Simulation summary

rock-salt ZrS (100) surface (Fm-3m, cubic)
functional: r²SCAN
surface energy: 0.23 J/m²

Ti2RuOs (Fm-3m), (221) surface
functional: r²SCAN
surface energy: 3.20 J/m²

UHf2C3 (P-3m1), (01-12) surface
functional: r²SCAN
surface energy: 1.62 J/m²

(NH4)3KSn4F12 (02-21) surface (R3, rhombohedral)
functional: r²SCAN
surface energy: 0.09 J/m²

Rb2ZnSiO4 (213) surface (I-4, tetragonal)
functional: r2SCAN+rVV10
surface energy: 0.87 J/m²

Ta4CN3 (010) surface (C2, monoclinic)
functional: r²SCAN
surface energy: 3.09 J/m²

Sc3Hf3Hg2PbB8N (0001) surface (P3m1, trigonal)
functional: r²SCAN
surface energy: 0.34 J/m²

NaAlSi (0001) surface (P6_3/mmc, hexagonal)
functional: r²SCAN
surface energy: 0.42 J/m²

Sc4Ta2B6N3 (10-13) surface (P-3m1, trigonal)
functional: r²SCAN
surface energy: 2.36 J/m²

TbCuS2 (P21/c), (11-1) surface
functional: r2SCAN+rVV10
surface energy: 0.81 J/m²

Y2Zr2O6ClF (0001) surface (R-3m, rhombohedral)
functional: r2SCAN+rVV10
surface energy: 0.15 J/m²

Ba16TiOsW6O40 (10-1) surface (Cm, monoclinic)
functional: r²SCAN
remark: may be polar
surface energy: 0.58 J/m²